Relaxed structures from a DFT study of an O vacancy near the interface of Hf0.5Zr0.5O2/SiO2 on Si(001)

They can include metastable forms and reference structures, such as a clean host or a free molecule. Learned potentials proposed many of the starting structures, and made any amorphous part.

A periodic cell (H4Hf17O129Si122Zr16, charge +2), relaxed in r2SCAN:
288
Lattice="10.8885 0 0 0 10.8885 0 1.0861 -0.355 38.0228" pbc="T T T"
O 2.85 2.716 0.085
O 8.32 8.089 0.154
Si 4.033 3.838 0.271
Si 9.457 9.25 0.282
Si 1.607 1.706 0.423
Si 2.011 7.043 0.401
Si 4.105 9.373 0.396
Si 7.204 6.954 0.504
Si 7.513 1.783 0.62
Si 9.183 3.563 0.602
Si 2.846 0.041 1.608
Si 0.248 8.146 1.551
Si 8.5 0.007 1.738
Si 5.673 2.786 1.658
Si 3.048 5.454 1.717
Si 5.639 8.195 1.728
Si 0.117 2.763 1.837
Si 8.325 5.38 1.793
Si 4.275 1.38 2.974
Si 9.791 6.795 2.998
Si 1.541 9.537 2.996
Si 7.035 9.569 3.046
Si 1.569 4.16 3.06
Si 4.357 6.807 3.121
Si 9.805 1.301 3.194
Si 6.934 4.112 3.155
Si 5.64 0.038 4.377
Si 2.937 2.748 4.368
Si 8.362 2.717 4.43
Si 0.23 5.499 4.432
Si 2.926 8.198 4.375
Si 8.412 8.174 4.364
Si 0.278 -0.038 4.491
Si 5.662 5.482 4.53
Si 1.62 1.392 5.785
Si 6.991 1.38 5.77
Si 4.26 4.099 5.787
Si 9.743 4.109 5.763
Si 1.579 6.863 5.77
Si 7.069 6.854 5.801
Si 9.745 9.517 5.781
Si 4.294 9.559 5.752
Si 2.968 0.042 7.149
Si 8.377 0.022 7.098
Si 0.228 2.754 7.12
Si 5.648 2.754 7.121
Si 2.925 5.497 7.119
Si 0.219 8.184 7.146
Si 5.676 8.217 7.126
Si 8.409 5.474 7.152
Si 4.327 1.409 8.51
Si 9.727 1.393 8.459
Si 1.574 4.149 8.475
Si 7.007 4.113 8.478
Si 4.305 6.84 8.476
Si 9.758 6.841 8.522
Si 1.58 9.559 8.481
Si 7.042 9.579 8.487
Si 11.071 0.017 9.808
Si 5.715 0.063 9.849
Si 8.358 2.747 9.829
Si 2.97 2.824 9.818
Si 5.664 5.484 9.842
Si 2.964 8.218 9.835
Si 11.116 5.484 9.867
Si 8.384 8.216 9.861
Si 1.569 1.427 11.048
Si 9.688 4.136 11.168
Si 1.599 6.866 11.199
Si 7.003 6.858 11.202
Si 4.371 9.575 11.17
Si 9.72 9.584 11.248
Si 7.042 1.406 11.267
Si 4.333 4.148 11.253
Si 2.994 0.143 12.36
Si 11.06 2.709 12.399
Si 5.702 2.784 12.639
Si 8.358 5.518 12.56
Si 2.983 5.563 12.581
Si 5.696 8.225 12.608
Si 11.126 8.226 12.556
Si 8.347 0.017 12.675
Si 1.526 4.099 13.666
Si 1.694 9.671 13.698
Si 4.297 1.371 13.899
Si 9.786 1.398 13.912
Si 9.744 6.884 13.92
Si 7.035 4.179 14.018
Si 4.273 6.96 14.03
Si 7.011 9.545 14.122
Si 2.634 2.584 15.007
Si 10.957 5.251 15.043
Si 0.582 0.265 15.093
Si 8.752 3.051 15.193
Si 3.31 8.834 15.161
Si 5.11 10.463 15.209
Si 5.88 5.826 15.302
Si 8.241 7.929 15.434
O 1.591 1.459 15.599
O 9.877 4.156 15.7
O 7.08 6.833 15.772
H 0.87 5.89 16.114
O 3.085 3.466 16.315
O 11.18 10.288 16.471
H 5.373 -0.008 16.619
O 8.195 2.324 16.562
O 2.524 8.721 16.638
O 5.174 5.458 16.737
O 8.886 8.224 16.945
Si 1.283 9.415 17.418
Si 2.6 3.516 17.845
O 9.988 6.022 17.943
O 1.1 4.152 18.004
Si 7.925 2.85 18.054
O 6.527 3.661 18.064
Si 9.806 7.618 18.13
O 11.267 8.29 18.144
Si 5.328 4.741 18.152
O 2.558 2.009 18.397
O 9.283 3.603 18.573
O 3.838 4.257 18.621
Si 10.547 4.644 18.58
O 1.882 10.35 18.599
O 7.629 1.635 19.061
Si 1.961 0.877 19.335
O 5.864 5.716 19.352
O 9.143 7.882 19.632
O 11.358 1.389 19.829
O 6.639 10.353 20.147
O 10.83 4.926 20.16
Si 7.535 0.797 20.407
O 2.889 0.738 20.651
O 9.08 0.403 20.798
Si 6.336 5.381 20.851
Si 10.445 1.174 21.119
O 7.847 4.879 21.147
Si 9.367 8.146 21.204
Hf 6.08 8.991 21.408
O 5.324 4.289 21.555
O 6.24 6.835 21.607
O 10.452 9.204 21.632
O 6.99 1.588 21.722
Zr 9.799 4.63 21.741
O 3.4 6.006 21.784
O 10.065 2.545 22.003
O 7.97 8.603 21.982
O 9.577 6.779 22.124
O 4.205 8.551 22.066
O 2.823 3.384 22.213
O 1.619 7.853 22.249
O 11.361 0.528 22.328
Si 3.919 4.556 22.279
Hf 2.789 1.225 22.522
Si 3.111 7.426 22.479
O 5.925 10.257 22.91
O 11.367 4.905 23.193
Zr 7.671 6.784 23.239
Zr 0.752 9.389 23.2
O 2.648 10.192 23.319
O 4.526 1.537 23.523
Hf 6.581 1.273 23.611
O 8.914 5.021 23.73
O 1.578 2.049 23.887
Hf 10.442 1.724 24.047
O 3.903 4.745 23.955
O 6.513 5.25 23.983
O 3.393 7.424 24.162
O 8.421 2.154 24.286
Hf 1.896 3.999 24.307
O 5.975 7.86 24.288
Zr 4.48 9.517 24.261
Zr 10.467 6.149 24.662
O 10.634 -0.131 24.772
O 8.73 7.538 24.808
O 11.512 7.979 24.787
O 6.083 2.818 25.046
Hf 5.072 6.21 25.012
Zr 7.79 4.054 25.192
O 6.206 -0.061 25.307
O 3.55 0.157 25.438
O 10.968 3.163 25.409
O 1.342 5.602 25.585
Zr 4.332 1.998 25.661
O 2.721 3.104 26.018
Hf 2.222 7.391 26.138
O 9.322 5.556 26.248
O 3.887 8.751 26.292
O 6.659 5.823 26.408
O 3.818 5.989 26.552
O 8.673 9.619 26.744
Hf 8.38 7.398 26.823
Hf 10.605 10.403 26.826
O 1.357 9.102 27.042
O 1.564 0.729 27.112
O 9.97 1.399 27.148
O 7.728 3.468 27.143
Zr 6.781 10.338 27.14
Hf 0.932 2.624 27.256
Zr 3.199 10.371 27.349
O 4.78 1.075 27.419
O 6.645 8.344 27.566
O 10.142 7.461 27.89
Zr 6.597 4.894 28.225
O 2.045 6.883 28.187
O 4.922 3.672 28.317
O 10.342 3.831 28.296
O 7.274 0.944 28.407
Hf 8.868 2.366 28.507
O 2.209 3.621 28.472
Zr 3.329 5.331 28.55
O 8.082 6.149 28.733
O 5.049 9.989 28.923
O 10.487 10.148 28.905
Hf 9.969 5.664 29.043
O 5.179 6.236 29.059
Zr 11.647 8.395 29.114
Zr 5.599 1.987 29.163
O 2.469 9.678 29.276
Hf 5.769 8.113 29.44
O 11.712 1.758 29.512
O 7.286 3.387 29.574
O 3.814 1.358 29.938
O 11.099 6.765 30.246
O 9.179 1.756 30.404
Hf 2.312 2.784 30.365
O 7.397 8.275 30.428
O 2.959 4.901 30.46
Zr 10.806 0.327 30.701
Hf 3.639 10.284 30.66
O 9.552 4.57 30.873
O 4.597 8.539 31.049
O 11.503 9.218 31.041
O 5.813 2.394 31.31
O 1.97 0.732 31.642
Zr 7.897 3.098 31.61
O 1.034 3.569 31.769
Si 7.702 8.321 32.022
Si 10.57 4.383 32.117
O 7.051 4.85 32.144
O 3.459 3.186 32.202
O 2.423 7.102 32.293
O 9.134 7.677 32.27
Hf 11.119 7.734 32.341
O 9.867 0.107 32.466
O 7.489 9.852 32.465
Si 4.821 2.435 32.613
Zr 2.544 5.062 32.598
O 3.1 9.697 32.739
O 7.703 1.575 32.812
O 11.229 5.688 32.777
O 6.485 7.491 32.801
O 4.269 0.911 32.898
Si 8.392 0.149 33.124
Si 2.714 0.35 33.078
O 4.722 5.847 33.053
Hf 4.054 7.849 33.077
O 9.713 3.473 33.179
Si 6.378 5.851 33.191
O 5.442 3.171 33.917
O 11.149 8.685 34.039
O 1.904 0.703 34.38
O 2.446 5.156 34.536
O 7.19 5.761 34.588
O 8.243 -0.038 34.729
Si 9.958 3.348 34.869
O 3.394 7.568 34.898
O 11.497 2.804 35.136
O 9.245 7.403 35.312
O 8.756 2.422 35.366
O 3.474 2.457 35.358
O 9.619 4.843 35.359
Si 1.946 1.877 35.532
Si 5.101 2.715 35.48
Si 10.723 8.101 35.49
O 6.171 1.479 35.641
Si 8.477 5.998 35.582
Si 2.425 6.414 35.571
Si 7.782 1.16 35.726
O 11.799 6.931 35.791
O 5.433 3.774 36.663
O 10.807 9.202 36.69
O 1.872 1.2 36.987
O 2.857 5.869 37.02
O 7.856 5.957 37.068
O 8.137 0.731 37.216
H 5.827 9.582 37.194
H 10.725 3.606 37.274
O 4.104 7.883 37.933

A periodic cell (H4Hf17O129Si122Zr16), relaxed in r2SCAN:
288
Lattice="10.8885 0 0 0 10.8885 0 1.0861 -0.355 38.0228" pbc="T T T"
O 2.855 2.739 0.129
O 8.316 8.115 0.199
Si 4.033 3.866 0.278
Si 9.461 9.269 0.274
Si 1.601 1.73 0.403
Si 2.012 7.051 0.383
Si 4.11 9.391 0.406
Si 7.206 6.965 0.494
Si 7.512 1.8 0.579
Si 9.185 3.579 0.594
Si 0.246 8.15 1.541
Si 2.836 0.057 1.601
Si 5.675 2.793 1.646
Si 8.489 0.024 1.72
Si 3.036 5.467 1.723
Si 5.637 8.197 1.731
Si 0.108 2.766 1.835
Si 8.319 5.385 1.792
Si 4.274 1.387 2.965
Si 9.789 6.799 2.992
Si 1.536 9.54 2.986
Si 7.033 9.576 3.039
Si 1.561 4.161 3.059
Si 4.349 6.812 3.124
Si 9.792 1.304 3.186
Si 6.93 4.111 3.15
Si 5.63 0.035 4.372
Si 2.93 2.745 4.364
Si 8.353 2.715 4.428
Si 0.218 5.495 4.431
Si 2.916 8.199 4.374
Si 8.406 8.173 4.359
Si 5.652 5.476 4.526
Si 0.264 10.845 4.481
Si 1.609 1.381 5.778
Si 6.982 1.373 5.767
Si 4.252 4.09 5.787
Si 9.733 4.101 5.763
Si 7.06 6.846 5.796
Si 1.57 6.856 5.768
Si 9.738 9.509 5.779
Si 4.285 9.553 5.751
Si 2.952 0.028 7.148
Si 8.364 0.009 7.095
Si 0.214 2.739 7.117
Si 5.636 2.739 7.123
Si 2.913 5.485 7.117
Si 0.206 8.171 7.148
Si 5.661 8.202 7.123
Si 8.394 5.46 7.152
Si 4.314 1.389 8.51
Si 9.714 1.375 8.46
Si 1.561 4.13 8.47
Si 6.994 4.095 8.482
Si 4.292 6.822 8.478
Si 9.744 6.823 8.522
Si 1.568 9.54 8.486
Si 7.029 9.561 8.482
Si 11.053 -0.006 9.812
Si 8.341 2.721 9.834
Si 2.953 2.802 9.813
Si 5.645 5.461 9.847
Si 2.948 8.192 9.845
Si 5.694 0.031 9.851
Si 11.101 5.458 9.863
Si 8.364 8.194 9.858
Si 1.559 1.402 11.048
Si 9.678 4.108 11.168
Si 1.582 6.831 11.206
Si 6.984 6.838 11.204
Si 4.358 9.541 11.185
Si 9.699 9.554 11.248
Si 7.019 1.37 11.267
Si 4.309 4.121 11.255
Si 2.976 0.112 12.366
Si 11.05 2.679 12.4
Si 8.343 5.493 12.549
Si 5.669 2.743 12.634
Si 2.96 5.525 12.597
Si 5.673 8.181 12.634
Si 11.101 8.19 12.557
Si 8.318 -0.025 12.677
Si 1.509 4.058 13.69
Si 1.675 9.63 13.691
Si 4.269 1.334 13.916
Si 9.769 1.357 13.89
Si 9.721 6.848 13.926
Si 7.012 4.147 13.981
Si 4.249 6.908 14.063
Si 6.992 9.501 14.146
Si 2.599 2.53 15.042
Si 0.541 0.202 15.09
Si 8.714 3.007 15.149
Si 10.927 5.211 15.056
Si 3.273 8.793 15.179
Si 5.082 10.421 15.222
Si 5.856 5.741 15.323
Si 8.217 7.868 15.462
O 1.553 1.39 15.594
O 9.831 4.112 15.655
O 7.041 6.778 15.75
H 0.819 5.844 16.142
O 3.031 3.385 16.358
O 11.114 10.203 16.438
O 8.114 2.256 16.466
H 5.346 -0.044 16.628
O 2.466 8.681 16.633
O 5.213 5.295 16.75
O 8.851 8.117 16.966
Si 1.21 9.354 17.428
Si 2.551 3.441 17.902
Si 7.892 2.68 18.009
O 1.054 4.089 18.021
O 9.954 5.923 18.003
O 6.452 3.422 18.091
O 11.214 8.206 18.128
Si 5.333 4.587 18.19
Si 9.756 7.518 18.184
O 2.495 1.938 18.454
O 9.239 3.473 18.466
O 3.812 4.181 18.634
Si 10.482 4.52 18.633
O 1.786 10.313 18.582
O 7.703 1.353 18.88
O 5.934 5.556 19.342
Si 1.885 0.804 19.398
O 9.077 7.805 19.65
O 11.294 1.32 19.893
O 6.678 10.088 19.994
O 10.739 4.713 20.212
Si 7.511 0.566 20.263
O 2.823 0.599 20.684
O 9.038 0.284 20.804
Si 6.421 5.216 20.86
O 7.876 4.561 21.072
Si 10.379 1.074 21.194
Si 9.29 8.037 21.248
Hf 6.041 8.767 21.308
O 6.834 1.405 21.47
O 5.339 4.189 21.528
O 6.421 6.694 21.545
O 10.445 9.033 21.628
O 4.152 8.316 21.735
O 3.335 5.824 21.829
Zr 9.747 4.546 21.862
O 7.948 8.576 22.044
O 10.01 2.433 22.081
O 9.437 6.64 22.106
O 2.971 3.173 22.248
Si 3.977 4.43 22.325
O 1.617 7.738 22.277
O 11.275 0.384 22.377
Si 3.124 7.306 22.458
Hf 2.768 1.092 22.566
O 5.864 10.043 22.781
O 11.326 4.848 23.214
Zr 0.729 9.255 23.217
O 2.637 10.068 23.348
Hf 6.617 0.97 23.374
Zr 7.621 6.839 23.433
O 6.425 5.24 23.81
O 1.538 1.973 23.853
O 3.891 4.619 23.989
O 8.852 4.96 23.966
Hf 10.416 1.639 24.136
O 3.47 7.364 24.118
O 5.929 2.628 24.186
O 8.354 1.909 24.257
Hf 1.88 3.943 24.283
O 6.004 7.814 24.28
Zr 4.462 9.656 24.313
O 10.676 -0.209 24.825
Zr 10.483 6.064 24.826
O 11.548 7.906 24.806
O 8.889 7.553 24.862
Zr 7.425 3.785 24.973
Hf 5.083 6.095 25.068
O 6.173 -0.107 25.227
O 10.982 3.189 25.388
O 3.528 0.33 25.473
O 1.473 5.572 25.538
Zr 4.447 2.201 25.571
O 2.704 3.057 25.985
O 5.574 4.102 26.098
Hf 2.237 7.434 26.135
O 6.88 6.184 26.288
O 3.829 8.864 26.272
O 3.824 6.146 26.624
O 9.818 5.929 26.683
O 8.606 9.778 26.703
Hf 8.384 7.583 26.848
O 7.903 3.534 26.945
Hf 10.556 10.432 26.884
O 1.345 9.166 27.047
O 1.513 0.787 27.137
O 9.975 1.465 27.077
Zr 6.698 10.476 27.146
Hf 0.947 2.701 27.245
O 4.937 1.208 27.338
Zr 3.139 10.495 27.294
O 6.639 8.509 27.605
Zr 6.534 4.892 27.897
O 9.985 7.879 28.116
O 1.904 6.895 28.163
O 10.381 3.876 28.305
O 7.329 1.025 28.402
Hf 8.894 2.455 28.442
O 2.248 3.715 28.44
O 4.874 3.775 28.595
Zr 3.333 5.444 28.567
O 8.039 6.142 28.623
Hf 9.957 5.805 28.856
O 5.205 6.321 28.961
O 5.093 10.105 28.974
O 10.523 10.333 28.969
Zr 11.632 8.491 29.148
Zr 5.627 2.063 29.168
O 2.489 9.749 29.265
O 7.315 3.471 29.449
Hf 5.804 8.151 29.426
O 0.891 1.859 29.518
O 3.835 1.426 29.929
Hf 2.375 2.89 30.32
O 11.042 6.861 30.252
O 9.22 1.86 30.379
O 2.902 5.055 30.475
O 7.417 8.247 30.455
Hf 3.681 10.338 30.61
Zr 10.846 0.461 30.711
O 9.56 4.633 30.834
O 4.591 8.557 31.027
O 11.531 9.321 31.08
O 5.851 2.512 31.31
Zr 7.925 3.223 31.495
O 2.034 0.812 31.652
O 1.067 3.628 31.754
Si 7.697 8.416 32.033
Si 10.592 4.448 32.052
O 7.09 4.955 32.15
O 3.506 3.31 32.176
O 2.419 7.197 32.316
Hf 11.103 7.795 32.292
O 9.123 7.804 32.368
O 7.471 9.976 32.384
O 9.877 0.2 32.477
Si 4.864 2.567 32.605
Zr 2.53 5.149 32.562
O 7.737 1.717 32.776
O 11.24 5.747 32.75
O 3.217 9.804 32.764
O 6.488 7.604 32.858
O 4.324 1.062 32.965
O 4.743 5.929 33.047
Si 8.38 0.269 33.058
Si 2.791 0.449 33.066
Hf 4.068 7.927 33.057
O 9.759 3.545 33.155
Si 6.394 5.945 33.183
O 5.453 3.304 33.935
O 11.203 8.703 34.049
O 1.957 0.774 34.374
O 2.451 5.209 34.53
O 7.199 5.835 34.597
O 8.195 0.042 34.67
Si 9.98 3.409 34.814
O 3.422 7.624 34.914
O 11.511 2.861 35.148
O 3.485 2.548 35.403
O 8.792 2.482 35.361
O 9.638 4.889 35.36
O 9.274 7.449 35.356
Si 1.964 1.944 35.511
Si 5.109 2.812 35.467
Si 10.763 8.133 35.481
Si 8.497 6.043 35.565
Si 2.454 6.461 35.551
Si 7.789 1.236 35.677
O 6.182 1.582 35.651
O 11.837 6.982 35.859
O 5.43 3.838 36.696
O 10.81 9.235 36.702
O 1.88 1.252 36.976
O 2.893 5.888 37.007
O 7.875 5.978 37.066
O 8.145 0.773 37.172
H 5.841 9.601 37.213
H 10.752 3.646 37.286
O 4.106 7.904 37.962

A periodic cell (H4Hf17O129Si122Zr16, charge +2), relaxed in HSE06:
288
Lattice="10.8885 0 0 0 10.8885 0 1.0861 -0.355 38.0228" pbc="T T T"
O 2.848 2.721 0.1
O 8.313 8.1 0.177
Si 4.023 3.846 0.284
Si 9.45 9.257 0.296
Si 1.6 1.719 0.419
Si 2 7.053 0.401
Si 4.092 9.383 0.414
Si 7.199 6.964 0.508
Si 7.504 1.799 0.623
Si 9.168 3.571 0.623
Si 2.829 0.051 1.617
Si 0.237 8.148 1.561
Si 8.479 0.012 1.738
Si 5.659 2.789 1.667
Si 3.028 5.459 1.721
Si 5.626 8.196 1.735
Si 0.105 2.763 1.841
Si 8.308 5.388 1.807
Si 4.26 1.385 2.981
Si 9.777 6.799 3.006
Si 1.525 9.542 3.001
Si 1.553 4.162 3.064
Si 4.341 6.807 3.125
Si 7.02 9.572 3.05
Si 9.788 1.302 3.192
Si 6.917 4.116 3.161
Si 5.623 0.038 4.378
Si 8.347 2.717 4.427
Si 2.92 2.751 4.371
Si 0.212 5.498 4.436
Si 2.911 8.2 4.375
Si 8.396 8.176 4.368
Si 0.258 -0.038 4.493
Si 5.642 5.482 4.535
Si 1.601 1.391 5.784
Si 6.975 1.38 5.767
Si 4.242 4.098 5.791
Si 9.725 4.107 5.763
Si 1.563 6.863 5.769
Si 7.052 6.854 5.802
Si 9.728 9.516 5.784
Si 4.277 9.558 5.753
Si 2.948 0.039 7.146
Si 8.358 0.021 7.096
Si 5.63 2.749 7.12
Si 0.208 2.751 7.118
Si 2.906 5.496 7.118
Si 5.656 8.214 7.125
Si 11.089 8.181 7.145
Si 8.39 5.47 7.151
Si 4.308 1.403 8.507
Si 9.707 1.39 8.457
Si 1.554 4.145 8.47
Si 6.987 4.109 8.475
Si 4.286 6.837 8.474
Si 9.739 6.836 8.518
Si 1.562 9.555 8.479
Si 7.023 9.575 8.483
Si 11.049 0.01 9.802
Si 5.693 0.053 9.846
Si 8.337 2.741 9.826
Si 2.95 2.82 9.809
Si 5.642 5.477 9.837
Si 2.945 8.213 9.835
Si 11.096 5.478 9.861
Si 8.362 8.21 9.854
Si 1.551 1.42 11.036
Si 4.309 4.142 11.246
Si 9.668 4.131 11.16
Si 1.579 6.858 11.195
Si 6.979 6.853 11.194
Si 4.354 9.565 11.172
Si 9.698 9.575 11.238
Si 7.018 1.396 11.261
Si 2.974 0.137 12.351
Si 11.04 2.701 12.383
Si 8.335 5.513 12.547
Si 11.101 8.216 12.546
Si 5.673 2.774 12.627
Si 2.962 5.556 12.578
Si 5.675 8.209 12.612
Si 8.322 0.002 12.663
Si 1.502 4.089 13.656
Si 1.674 9.66 13.68
Si 4.27 1.364 13.893
Si 9.766 1.385 13.885
Si 9.717 6.875 13.912
Si 7.01 4.171 13.995
Si 4.253 6.943 14.038
Si 6.992 9.529 14.118
Si 2.602 2.573 15.002
Si 10.919 5.231 15.027
Si 0.557 0.251 15.071
Si 3.286 8.827 15.148
Si 8.719 3.03 15.161
Si 5.087 10.451 15.19
Si 5.865 5.801 15.306
Si 8.22 7.912 15.44
O 1.561 1.444 15.578
O 9.835 4.138 15.666
O 7.055 6.821 15.756
H 0.811 5.857 16.119
O 3.032 3.454 16.318
O 11.148 10.271 16.443
O 8.155 2.288 16.518
H 5.35 -0.025 16.6
O 2.498 8.726 16.624
O 5.207 5.403 16.755
O 8.856 8.179 16.962
Si 1.248 9.408 17.398
Si 2.566 3.508 17.851
Si 7.902 2.776 18.022
O 1.075 4.156 18.035
O 9.972 6.004 18.009
O 6.479 3.54 18.075
O 11.24 8.279 18.126
Si 5.33 4.67 18.164
Si 9.784 7.6 18.151
O 2.506 2.003 18.402
O 9.243 3.566 18.514
O 3.821 4.232 18.616
Si 10.503 4.599 18.601
O 1.824 10.349 18.584
O 7.665 1.536 19.018
Si 1.916 0.864 19.332
O 5.908 5.609 19.375
O 9.141 7.883 19.662
O 11.326 1.375 19.864
O 6.66 10.262 20.132
O 10.742 4.8 20.2
Si 7.531 0.724 20.375
O 2.854 0.713 20.636
O 9.067 0.369 20.832
Si 6.346 5.302 20.891
Si 10.423 1.148 21.157
Si 9.335 8.098 21.244
O 7.831 4.772 21.252
Hf 6.074 8.911 21.396
O 5.289 4.243 21.571
O 6.267 6.773 21.61
O 6.936 1.519 21.665
O 10.411 9.139 21.723
Zr 9.789 4.599 21.823
O 3.374 5.98 21.793
O 4.195 8.509 22.037
O 7.947 8.55 22.031
O 10.056 2.504 22.063
O 9.514 6.712 22.133
O 2.8 3.361 22.246
O 11.345 0.479 22.347
Si 3.895 4.535 22.295
O 1.605 7.83 22.28
Hf 2.738 1.181 22.506
Si 3.099 7.406 22.48
O 5.916 10.184 22.901
O 11.32 4.894 23.244
Zr 0.743 9.356 23.239
Zr 7.658 6.749 23.302
O 2.641 10.149 23.307
Hf 6.534 1.182 23.545
O 4.485 1.434 23.494
O 1.554 2.014 23.892
O 8.897 5.01 23.909
O 6.459 5.207 23.943
O 3.878 4.738 23.963
Hf 10.433 1.69 24.096
O 3.41 7.426 24.159
O 8.368 2.079 24.261
Hf 1.878 3.974 24.304
O 5.988 7.824 24.272
Zr 4.458 9.504 24.261
O 10.65 -0.162 24.809
Zr 10.483 6.136 24.783
O 11.518 7.954 24.824
O 8.751 7.493 24.857
O 6.011 2.741 24.964
Hf 5.062 6.197 25.002
Zr 7.643 3.911 25.116
O 6.119 -0.096 25.3
O 3.485 0.117 25.436
O 10.969 3.162 25.42
Zr 4.275 1.92 25.623
O 1.417 5.594 25.563
O 2.721 3.069 26.002
Hf 2.24 7.391 26.158
O 6.72 5.813 26.344
O 3.886 8.755 26.288
O 9.689 5.837 26.601
O 3.851 6.021 26.575
O 8.61 9.719 26.744
Hf 8.409 7.55 26.865
Hf 10.585 10.402 26.881
O 1.564 0.729 27.132
O 9.977 1.413 27.139
O 7.767 3.528 27.072
O 1.382 9.115 27.068
Zr 6.682 10.393 27.162
Hf 0.945 2.629 27.28
O 4.773 1.087 27.399
Zr 3.163 10.358 27.355
O 6.633 8.395 27.572
O 10.076 7.788 28.014
Zr 6.632 4.961 28.178
O 1.989 6.848 28.171
O 4.961 3.732 28.283
O 10.359 3.828 28.289
O 7.242 1.017 28.37
Hf 8.88 2.402 28.49
O 2.252 3.644 28.46
Zr 3.349 5.351 28.549
O 8.1 6.213 28.705
Hf 10.018 5.758 28.858
O 5.07 10.01 28.897
O 10.538 10.253 28.946
O 5.205 6.263 29.035
Zr 5.605 2.066 29.141
Zr 11.66 8.454 29.154
O 2.507 9.704 29.29
Hf 5.782 8.138 29.447
O 0.859 1.807 29.518
O 7.305 3.444 29.522
O 3.856 1.404 29.933
O 11.088 6.808 30.199
O 9.191 1.791 30.371
Hf 2.341 2.829 30.366
O 2.993 4.939 30.448
O 7.404 8.314 30.431
Zr 10.827 0.395 30.714
Hf 3.676 10.338 30.664
O 9.567 4.596 30.813
O 4.615 8.588 31.045
O 11.511 9.274 31.057
O 5.825 2.497 31.283
O 2.006 0.778 31.636
Zr 7.922 3.179 31.567
O 1.06 3.631 31.744
Si 7.709 8.385 32.019
Si 10.58 4.436 32.055
O 3.47 3.246 32.203
O 7.079 4.904 32.15
O 2.442 7.15 32.288
O 9.138 7.752 32.279
Hf 11.114 7.778 32.336
O 7.489 9.921 32.435
O 9.868 0.17 32.454
Si 4.844 2.509 32.597
Zr 2.543 5.118 32.58
O 11.245 5.734 32.727
O 3.151 9.76 32.738
O 7.72 1.651 32.756
O 6.502 7.549 32.806
O 4.303 0.978 32.869
O 4.748 5.905 33.045
Si 8.388 0.223 33.092
Si 2.755 0.41 33.071
O 9.743 3.532 33.142
Hf 4.069 7.892 33.081
Si 6.4 5.907 33.19
O 5.445 3.224 33.918
O 11.156 8.706 34.046
O 1.936 0.755 34.365
O 2.456 5.213 34.507
O 7.2 5.816 34.589
O 8.226 0.027 34.693
Si 9.976 3.392 34.832
O 3.41 7.609 34.898
O 11.509 2.842 35.126
O 8.777 2.462 35.324
O 9.627 4.875 35.339
O 9.261 7.43 35.327
O 3.483 2.5 35.362
Si 1.957 1.919 35.526
Si 5.106 2.76 35.478
Si 10.736 8.127 35.498
O 6.185 1.535 35.629
Si 8.489 6.029 35.582
Si 2.441 6.453 35.561
Si 7.794 1.217 35.705
O 11.819 6.967 35.792
O 5.427 3.795 36.682
O 10.809 9.213 36.708
O 1.879 1.233 36.975
O 2.866 5.897 37.007
O 7.872 5.971 37.067
O 8.153 0.791 37.192
H 5.814 9.593 37.215
H 10.692 3.608 37.287
O 4.088 7.9 37.955
